Task: estimate the DD-PBE0 on HSE06 geometries result for substitutional Fe on the Si site in zinc-blende silicon carbide (3C polytype, charge +2, spin 1, about Td symmetry, nucleus: C with 4 Si at 1.87 to 1.90 Å, 3.62 Å from the atom with the most spin, mean of 12 alike) (remark: may be spin-contaminated).
Answer: isotropic ¹³C hyperfine coupling constant 0.51 MHz, anisotropic ¹³C HFC A<sub>aniso</sub> (A∥ = A<sub>iso</sub> + 2A_aniso) 0.62 MHz and ∫(ρ↑ − ρ↓) dV over the atom's Voronoi cell 0.000 electrons

Task: estimate the HSE06 result for the O–Al complex (O<sub>C</sub>–Al<sub>C</sub>) in C (carbon) (Fd-3m, cubic) (charge -2, spin 1/2, about C1 symmetry, nucleus: C with 4 C at 1.48 to 1.56 Å, 1.48 Å from the atom with the most spin).
Answer: isotropic ¹³C hyperfine coupling constant -24.5 MHz, anisotropic ¹³C HFC A<sub>aniso</sub> (A∥ = A<sub>iso</sub> + 2A_aniso) 1.61 MHz, ∫(ρ↑ − ρ↓) dV over the atom's Voronoi cell 0.003 electrons, PAW-sphere s spin population of the atom -0.004 electrons and PAW-sphere p spin population of the atom -0.016 electrons